{"formula": "non-crystalline In-Zn oxide of metal composition In:Zn = 1:1", "case": "In atom (bonded to 5 O; 3.75 Å from the defect) at an O vacancy holding one H (charge +1; as H on metal; the missing O was bonded to 1 In and 3 Zn; nearest metals In at 1.8 Å, Zn at 2.1 Å, Zn at 2.3 Å, Zn at 3.1 Å and Zn at 3.3 Å)", "xc": "LAK on r2SCAN geometries", "remark": "such values missed their lab check, which had only other elements; a learned potential made the glass; includes a lasting rearrangement of the glass", "C_Q (e²qQ/h) of ¹¹⁵In [MHz]": -84}
{"formula": "amorphous mixed oxide of indium, gallium and zinc in the atomic proportions 2:1:2", "case": "In atom (bonded to 6 O at 2.10 to 2.50 Å), pristine, quenched model 7", "xc": "DFT-r2SCAN", "remark": "such values missed their lab check, which had only other elements; a learned potential made the glass; the sign means little, as η is near 1", "C_Q (e²qQ/h) of ¹¹⁵In [MHz]": 145, "η (EFG)": 0.96}
{"formula": "non-crystalline In-Zn oxide of metal composition In:Zn = 5:1", "case": "In atom (bonded to 5 O at 2.05 to 2.39 Å), pristine, quenched model 3", "xc": "DFT-r2SCAN", "remark": "such values missed their lab check, which had only other elements; a learned potential made the glass", "C_Q (e²qQ/h) of ¹¹⁵In [MHz]": -326, "η (EFG)": 0.24}
{"formula": "amorphous mixed oxide of indium, gallium and zinc in the atomic proportions 1:3:6", "case": "In atom (bonded to 4 O; 2.99 Å from the defect) at interstitial H (charge -1; as H on metal; nearest metals Ga at 1.6 Å, Ga at 2.0 Å, Ga at 2.9 Å, In at 3.0 Å and Zn at 3.3 Å)", "xc": "LAK on r2SCAN geometries", "remark": "such values missed their lab check, which had only other elements; a learned potential made the glass; usually not the lowest form at this charge", "C_Q (e²qQ/h) of ¹¹⁵In [MHz]": -166}
{"formula": "amorphous In-Zn oxide (In:Zn = 2:1)", "case": "In atom (bonded to 5 O; 2.68 Å from the defect) at an O vacancy holding one H (charge +1; as H on metal; the missing O was bonded to 3 In and 1 Zn; nearest metals In at 2.0 Å, Zn at 2.2 Å, In at 2.2 Å, In at 2.7 Å and Zn at 3.3 Å)", "xc": "LAK on r2SCAN geometries", "remark": "such values missed their lab check, which had only other elements; a learned potential made the glass", "C_Q (e²qQ/h) of ¹¹⁵In [MHz]": 135}
{"formula": "non-crystalline In-Ga oxide of metal composition In:Ga = 2:1", "case": "In atom (bonded to 4 O and 1 H; to 5 O without the defect; 1.95 Å from the defect) at an O vacancy holding one H (charge +1; as H on metal; the missing O was bonded to 2 In and 1 Ga; nearest metals Ga at 2.0 Å, In at 2.1 Å, In at 2.2 Å, In at 3.4 Å and In at 3.6 Å)", "xc": "DFT-r2SCAN", "remark": "such values missed their lab check, which had only other elements; a learned potential made the glass; includes a lasting rearrangement of the glass", "C_Q (e²qQ/h) of ¹¹⁵In [MHz]": -136, "η (EFG)": 0.30}
{"formula": "amorphous In-Ga-Zn oxide (In:Ga:Zn = 4:1:1)", "case": "In atom (bonded to 4 O at 2.01 to 2.10 Å), defect-free, quenched sample 7", "xc": "HSE06 on r2SCAN geometries", "remark": "such values missed their lab check, which had only other elements; a learned potential made the glass", "C_Q (e²qQ/h) of ¹¹⁵In [MHz]": 220}
{"formula": "amorphous In-Zn oxide (In:Zn = 1:3)", "case": "In atom (bonded to 5 O; 3.68 Å from the defect) at an O vacancy holding one H (charge +1; as H on metal; the missing O was bonded to 4 Zn; nearest metals Zn at 1.9 Å, Zn at 2.0 Å, Zn at 2.1 Å, Zn at 2.7 Å and Zn at 3.4 Å)", "xc": "HSE06 on r2SCAN geometries", "remark": "such values missed their lab check, which had only other elements; a learned potential made the glass; the sign means little, as η is near 1", "C_Q (e²qQ/h) of ¹¹⁵In [MHz]": -223}
{"formula": "In₂O₃ (amorphous)", "case": "In atom (bonded to 5 O at 2.05 to 2.19 Å), pristine, quenched model 5", "xc": "HSE06 on r2SCAN geometries", "remark": "such values missed their lab check, which had only other elements; a learned potential made the glass", "C_Q (e²qQ/h) of ¹¹⁵In [MHz]": 189}
{"formula": "non-crystalline In-Ga oxide of metal composition In:Ga = 3:1", "case": "In atom (bonded to 6 O at 2.13 to 2.33 Å) (the lower in coupling of 2 such), pristine, quenched model 6", "xc": "DFT-r2SCAN", "remark": "such values missed their lab check, which had only other elements; a learned potential made the glass", "C_Q (e²qQ/h) of ¹¹⁵In [MHz]": -170, "η (EFG)": 0.79}
{"formula": "amorphous mixed oxide of indium, gallium and zinc in the atomic proportions 3:1:1", "case": "In atom (bonded to 5 O; 2.71 Å from the defect) at interstitial H (charge -1; as H on metal; nearest metals Zn at 1.6 Å, In at 2.0 Å, In at 2.7 Å, Ga at 3.1 Å and In at 3.4 Å)", "xc": "DFT-r2SCAN", "remark": "such values missed their lab check, which had only other elements; a learned potential made the glass; usually not the lowest form at this charge", "C_Q (e²qQ/h) of ¹¹⁵In [MHz]": 285, "η (EFG)": 0.74}
{"formula": "non-crystalline In-Ga oxide of metal composition In:Ga = 1:5", "case": "In atom (with a share of the trapped electrons; neighbours O at 2.13, 2.20, 2.29 and 2.32 Å; nearest metal Ga at 2.86 Å; 1.69 Å from the defect) at an O vacancy (charge 0; the missing O was bonded to 1 In and 2 Ga; nearest metals Ga at 1.4 Å, In at 1.7 Å, Ga at 2.6 Å, Ga at 3.5 Å and Ga at 3.5 Å)", "xc": "DFT-r2SCAN", "remark": "such values missed their lab check, which had only other elements; a learned potential made the glass; includes a lasting rearrangement of the glass", "C_Q (e²qQ/h) of ¹¹⁵In [MHz]": 376, "η (EFG)": 0.17}
{"formula": "amorphous mixed oxide of indium, gallium and zinc in the atomic proportions 5:1:6", "case": "In atom (with a share of the trapped electrons; neighbours O at 2.09, 2.10 and 2.17 Å; nearest metal Zn at 2.82 Å; 4.02 Å from the defect) at interstitial H (charge -1; as a hydroxyl; nearest metals Zn at 2.2 Å, Zn at 2.4 Å, In at 2.5 Å, Zn at 2.7 Å and In at 2.7 Å)", "xc": "HSE06 on r2SCAN geometries", "remark": "such values missed their lab check, which had only other elements; a learned potential made the glass; it may ionize in a larger cell; metals trap two of the electrons, and in HSE06 such forms are almost never as stable as charge +1", "C_Q (e²qQ/h) of ¹¹⁵In [MHz]": -348, "η (EFG)": 0.52}
{"formula": "amorphous In-Ga-Zn oxide (In:Ga:Zn = 10:1:1)", "case": "In atom (bonded to 5 O; 2.47 Å from the defect) at interstitial H (charge -1; as a hydroxyl; nearest metals In at 2.3 Å, Zn at 2.4 Å, In at 2.5 Å, In at 2.7 Å and In at 2.9 Å)", "xc": "LAK on r2SCAN geometries", "remark": "such values missed their lab check, which had only other elements; a learned potential made the glass; it may ionize in a larger cell; metals trap two of the electrons, and in HSE06 such forms are almost never as stable as charge +1; includes a lasting rearrangement of the glass", "C_Q (e²qQ/h) of ¹¹⁵In [MHz]": -67}
{"formula": "non-crystalline In-Ga oxide of metal composition In:Ga = 1:2", "case": "In atom (bonded to 7 O; 3.72 Å from the defect) at interstitial H (charge +1; as a hydroxyl; nearest metals In at 2.5 Å, In at 2.5 Å, In at 2.7 Å, Ga at 2.7 Å and Ga at 2.7 Å)", "xc": "HSE06 on r2SCAN geometries", "remark": "such values missed their lab check, which had only other elements; a learned potential made the glass", "C_Q (e²qQ/h) of ¹¹⁵In [MHz]": -119}
{"formula": "amorphous mixed oxide of indium, gallium and zinc in the atomic proportions 2:3:1", "case": "In atom (with a share of the trapped electrons; neighbours O at 2.12, 2.19, 2.32 and 2.59 Å; nearest metal Ga at 2.76 Å; 2.91 Å from the defect) at interstitial H (charge -1; as a hydroxyl; nearest metals In at 2.6 Å, In at 2.7 Å, In at 2.7 Å, In at 2.8 Å and In at 2.9 Å)", "xc": "HSE06 on r2SCAN geometries", "remark": "such values missed their lab check, which had only other elements; a learned potential made the glass; it may ionize in a larger cell; metals trap two of the electrons, and in HSE06 such forms are almost never as stable as charge +1; includes a lasting rearrangement of the glass", "C_Q (e²qQ/h) of ¹¹⁵In [MHz]": -420, "η (EFG)": 0.85}
{"formula": "amorphous InGaZnO₄ quenched at 3 K/ps", "case": "In atom (bonded to 5 O; to 6 O without the defect; 2.40 Å from the defect) at an O vacancy (charge +2; the missing O was bonded to 2 In, 1 Ga and 1 Zn; nearest metals Zn at 2.3 Å, Ga at 2.3 Å, In at 2.4 Å, In at 2.4 Å and Zn at 3.7 Å)", "xc": "LAK on r2SCAN geometries", "remark": "such values missed their lab check, which had only other elements; a learned potential made the glass", "C_Q (e²qQ/h) of ¹¹⁵In [MHz]": -168}
{"formula": "amorphous mixed oxide of indium, gallium and zinc in the atomic proportions 1:2:1", "case": "In atom (bonded to 5 O and 1 H; to 6 O without the defect; 1.98 Å from the defect) at an O vacancy holding one H (charge -1; as H on metal; the missing O was bonded to 2 In, 1 Ga and 1 Zn; nearest metals Zn at 1.9 Å, In at 2.3 Å, In at 2.3 Å, Ga at 2.5 Å and In at 3.4 Å)", "xc": "DFT-r2SCAN", "remark": "such values missed their lab check, which had only other elements; a learned potential made the glass; it may ionize in a larger cell; metals trap two of the electrons, and in HSE06 such forms are almost never as stable as charge +1", "C_Q (e²qQ/h) of ¹¹⁵In [MHz]": 214, "η (EFG)": 0.37}
{"formula": "amorphous mixed oxide of indium, gallium and zinc in the atomic proportions 3:2:1", "case": "In atom (neighbours O at 2.05, 2.11, 2.11, 2.13 and 2.28 Å; nearest metal Ga at 2.84 Å; 2.27 Å from the defect) at an O vacancy (charge +2; the missing O was bonded to 1 In, 2 Ga and 1 Zn; nearest metals In at 2.3 Å, Ga at 2.3 Å, Ga at 2.4 Å, Zn at 2.9 Å and Ga at 3.0 Å)", "xc": "DFT-r2SCAN", "remark": "such values missed their lab check, which had only other elements; a learned potential made the glass", "C_Q (e²qQ/h) of ¹¹⁵In [MHz]": 285, "η (EFG)": 0.36}
{"formula": "amorphous mixed oxide of indium, gallium and zinc in the atomic proportions 2:1:3", "case": "In atom (bonded to 6 O; to 5 O without the defect; 3.15 Å from the defect) at interstitial H (charge -1; as H on metal; nearest metals Ga at 1.6 Å, Zn at 1.9 Å, Zn at 3.1 Å, In at 3.2 Å and In at 3.3 Å)", "xc": "DFT-r2SCAN", "remark": "such values missed their lab check, which had only other elements; a learned potential made the glass; usually not the lowest form at this charge; includes a lasting rearrangement of the glass", "C_Q (e²qQ/h) of ¹¹⁵In [MHz]": -416, "η (EFG)": 0.23}
{"formula": "non-crystalline In-Zn oxide of metal composition In:Zn = 1:2", "case": "In atom (bonded to 5 O; 2.98 Å from the defect) at interstitial H (charge +1; as a hydroxyl; nearest metals Zn at 2.5 Å, In at 2.6 Å, Zn at 2.6 Å, Zn at 2.6 Å and In at 3.0 Å)", "xc": "HSE06 on r2SCAN geometries", "remark": "such values missed their lab check, which had only other elements; a learned potential made the glass; includes a lasting rearrangement of the glass", "C_Q (e²qQ/h) of ¹¹⁵In [MHz]": 169}
{"formula": "amorphous In-Ga oxide (In:Ga = 1:1)", "case": "In atom (bonded to 6 O; 3.02 Å from the defect) at an O vacancy holding one H (charge -1; as H on metal; the missing O was bonded to 3 In and 1 Ga; nearest metals Ga at 1.5 Å, In at 2.4 Å, In at 2.4 Å, In at 2.5 Å and Ga at 3.6 Å)", "xc": "LAK on r2SCAN geometries", "remark": "such values missed their lab check, which had only other elements; a learned potential made the glass; it may ionize in a larger cell; metals trap two of the electrons, and in HSE06 such forms are almost never as stable as charge +1", "C_Q (e²qQ/h) of ¹¹⁵In [MHz]": 204}
{"formula": "amorphous mixed oxide of indium, gallium and zinc in the atomic proportions 1:4:1", "case": "In atom (bonded to 6 O at 2.10 to 2.47 Å), pristine, quenched model 8", "xc": "DFT-r2SCAN", "remark": "such values missed their lab check, which had only other elements; a learned potential made the glass", "C_Q (e²qQ/h) of ¹¹⁵In [MHz]": 161, "η (EFG)": 0.27}
{"formula": "amorphous mixed oxide of indium, gallium and zinc in the atomic proportions 3:1:2", "case": "In atom (bonded to 5 O; 3.07 Å from the defect) at an O vacancy holding one H (charge -1; as H on metal; the missing O was bonded to 1 In and 3 Zn; nearest metals Zn at 1.7 Å, Zn at 1.9 Å, In at 2.0 Å, Zn at 2.1 Å and Zn at 3.3 Å)", "xc": "HSE06 on r2SCAN geometries", "remark": "such values missed their lab check, which had only other elements; a learned potential made the glass; it may ionize in a larger cell; metals trap two of the electrons, and in HSE06 such forms are almost never as stable as charge +1", "C_Q (e²qQ/h) of ¹¹⁵In [MHz]": 159}